First-principles data

At the DFT-HSE06 level, cubic ordered Hf0.5Ti0.5Ru in Fm-3m shows a density of states within about 0.2 eV of the Fermi energy of 0.164 states/eV per atom.
At the SevenNet-0+D3(BJ) (machine-learned potential) level, MgSc2GeO6 in R3 shows a polycrystalline shear modulus in the Voigt-Reuss-Hill approximation of 79.38 GPa, a Young's modulus (Voigt–Reuss–Hill average) of 205.3 GPa, an elastic constant C11 of 303.6 GPa, an elastic constant C12 of 146.8 GPa, an elastic constant C13 of 100.0 GPa and an elastic constant C33 of 222.2 GPa.
According to DFT-r2SCAN, Ag2GeSn in P4/mmm has a density of states within about 0.2 eV of the Fermi energy of 0.343 states/eV per atom, an intraband plasma frequency ωp (isotropic average) of 8.339 eV, an in-plane Drude plasma frequency of 8.754 eV, a ħω_p,c of 7.439 eV, a product of resistivity and electron mean free path, averaged over directions of 9.279 10⁻¹⁶ Ω m² and an ab-plane ρ × λ of 8.393 10⁻¹⁶ Ω m².
At the DFT-PBEsol level, rhombohedral Cd3Mg2S4Te in R3m (cell parameters taken from Mg2Zn3S4Te) shows a calculated Eg (direct) of 0.420 eV.
According to DFT-r2SCAN, orthorhombic ordered SrS0.25Se0.75 in Pmmm has an average ε∞ of 4.587 and an orientationally averaged refractive index in the long-wavelength limit of 2.142.
According to MACE-MPA-0+D3(BJ) (machine-learned potential), tetragonal ordered AuBr0.5I0.5 in P4_2cm (remark: without LO-TO splitting) has a highest Γ-point phonon frequency of 219 cm^-1.
According to DFT-PBEsol, tetragonal NbO5V in P4/nmm (under 9 GPa pressure) (remark: without LO-TO splitting) has a highest Γ-point phonon frequency of 1021 cm^-1.
According to PBEsol+D3(BJ), monoclinic CdMg2Te4Zn in Pm (remark: doubtful: it includes the strain energy of another functional's geometry) has a formation energy referenced to the Pmn21 phases of MgCdTe2 and MgZnTe2 of 3.110 meV atom⁻¹.
As measured, unstrained SiC (cubic, F-43m) has a smallest direct gap of 6.0 eV (300 K). According to DFT-PBEsol, 33R-silicon carbide ((11-20) in-plane biaxial strain of +0.5%) has a calculated Eg (direct) of 2.984 eV.
At the DFT-PBEsol level, Ba2IrNiO6 in Fm-3m shows a density of states within about 0.4 eV of the Fermi energy of 0.465 states/eV per atom, an electron spin polarization in an energy window around EF of 8.29 %, a polycrystalline shear modulus in the Voigt-Reuss-Hill approximation of 70.54 GPa, a Young's modulus (Voigt–Reuss–Hill average) of 182.9 GPa, an elastic constant C11 of 219.7 GPa and an elastic constant C12 of 114.5 GPa.
At the PET-OMat-S (machine-learned potential) level, L12 Pt3Ti ([111] axis strained uniaxially by -1%) (remark: without LO-TO splitting) shows a highest Γ-point phonon frequency of 173 cm^-1.
According to WC, L1₂-ordered AgPt3 ((001) in-plane biaxial strain of +0.8%) has a calculated bandgap of 0.00 eV.
At the DFT-r2SCAN level, monoclinic ordered PtSi0.75Ge0.25 in Pm ([001] axis strained uniaxially by -2%) shows a cell volume per atom of 15.3 Å3/atom.
According to rev-vdW-DF2, rhombohedral yttrium monocarbide (YC) in R-3m has a density of states within about 0.2 eV of the Fermi energy of 0.520 states/eV per atom and an average band velocity magnitude at EF of 3.275 10⁵ m/s.
According to DFT-PBEsol, tetragonal HgMg2Se4Zn in P-4m2 (remark: doubtful: two programs disagree under PBEsol) has an isotropic average of the lattice thermal conductivity tensor at room temperature of 2.037 W/m·K, a basal-plane (⊥ c) lattice thermal conductivity at room temperature of 2.640 W/m·K and a lattice thermal conductivity (κxx + κyy + κzz)/3 at room temperature with one isotope per element of 2.092 W/m·K.
According to DFT-HSE06, Sc3Au2Zn in P4/mmm has a calculated bandgap of 0.00 eV.
According to SevenNet-l3i5+D3(BJ) (machine-learned potential), triclinic AlGaHgSeTe3 in P1 has a polycrystalline shear modulus in the Voigt-Reuss-Hill approximation of 15.63 GPa, a Young's modulus (Voigt–Reuss–Hill average) of 40.30 GPa, a highest zone-center phonon frequency of the computed cell of 335.6 cm^-1, a Voigt-Reuss-Hill Poisson ratio ν_VRH of 0.289, a longitudinal sound speed in the polycrystalline material of 2.972 km s⁻¹ and a transverse wave speed cT in a polycrystalline solid of 1.619 km s⁻¹.
At the TM level, hexagonal Ba2PbSiZn2 in P-6m2 shows a cell volume per atom of 29.0 Å3/atom.
According to DFT-HSE06, rhombohedral Al2NP in R3m ((0001) in-plane biaxial strain of -3%) has a cell volume per atom of 14.3 Å3/atom.
At the SevenNet-l3i5 (machine-learned potential) level, CaPtN in P42/mmc shows a polycrystalline shear modulus in the Voigt-Reuss-Hill approximation of 40.40 GPa, a Young's modulus (Voigt–Reuss–Hill average) of 106.0 GPa, an elastic constant C11 of 277.4 GPa, an elastic constant C12 of 69.77 GPa, an elastic constant C13 of 50.83 GPa and an elastic constant C33 of 85.58 GPa.
At the r2SCAN+D3(BJ) level, trigonal S6Sn2Ti in P-31m shows a lattice parameter a of 6.241 Å, a c of 5.883 Å, a crystallographic density Dx of 3.997 g/cm³ and a ⟨dNN⟩ of 2.487 Å.
According to r2SCAN+D3(BJ), monoclinic ordered Cd0.25Hg0.75O in Pm ((010) in-plane biaxial strain of -2%) has a calculated bandgap of 0.86 eV.
At the DFT-HSE06 level, orthorhombic ordered AlP0.4As0.6 in Imm2 shows a calculated Eg (direct) of 2.182 eV.
At the DFT-HSE06 level, orthorhombic BiInPb2S5 in Cmc2_1 shows a calculated Eg (direct) of 2.321 eV.
At the LAK level, HfNi2Cu in I4/mmm shows a density of states within about 0.2 eV of the Fermi energy of 0.392 states/eV per atom and an average band velocity magnitude at EF of 4.807 10⁵ m/s.
Measurements on unstrained Ga2O3 (β, C2/m) find a smallest direct gap of 4.9 eV (ARPES). At the B3PW91 level, beta-gallium oxide in C2/m (+2% (001) biaxial strain, out-of-plane dimension fixed) shows a calculated Eg (direct) of 4.041 eV.
In experiments on Cu5La (Haucke compound, P6/mmm), the band gap is 0 eV (a metal, no gap). At the WC level, cubic Cu5La in F-43m shows a calculated bandgap of 0.00 eV.
According to DFT-r2SCAN, rhombohedral MgRh5 in R32 ((0001) in-plane biaxial strain of +2.4%) has an out-of-plane strain ε⊥ for the (0001) orientation of -1.792 %.
At the DFT-HSE06 level, tetragonal As2BaRuTi in I-4m2 shows a density of states within about 0.2 eV of the Fermi energy of 0.409 states/eV per atom.
At the DFT-PBEsol level, SrPbP in P4/nmm (at 1.5 GPa) shows a density of states within about 0.2 eV of the Fermi energy of 0.255 states/eV per atom.
According to WC, orthorhombic CaGePtSi2 in Fmm2 has a cell volume per atom of 18.4 Å3/atom.
At the DFT-PBEsol level, Pb2Ge2S3Se in R-3m shows a bulk modulus B of 63 GPa.